At the DFT (PBEsol) level, white tin (Sn) (+6.75% shear strain between [110] and [001]) shows a density of states within about 0.2 eV of the Fermi level of 0.480 states/eV per atom, a mean Fermi velocity of 12.53 10⁵ m/s, an energy relative to the unstrained cell of 8.022 meV/atom and a shear stress of 1.422 GPa.
According to DFT-LDA, monoclinic AgSnGe₂Te₄ [P2/m, #10] (-0.75% uniaxial strain along [010]) has a density of states within about 0.2 eV of the Fermi level of 0.446 states/eV per atom.
According to DFT (PBEsol), trigonal V₂TiSi₂C₅ [P3m1, #156] (+1% biaxial strain in the (0001) plane, other dimensions held) (remark: doubtful: the average over energy may be far from the value at the Fermi level itself, and can even change the other way) has a density of states within about 0.2 eV of the Fermi level of 0.473 states/eV per atom.
According to HSE06 hybrid DFT, tetragonal BaRu₂SbP [I4mm, #107] has a density of states within about 0.2 eV of the Fermi level of 0.296 states/eV per atom, a shear modulus (Hill average) of 43.56 GPa, a Young's modulus (Hill average) of 110.2 GPa, an elastic constant C11 of 171.7 GPa, an elastic constant C12 of 72.65 GPa and an elastic constant C13 of 53.68 GPa.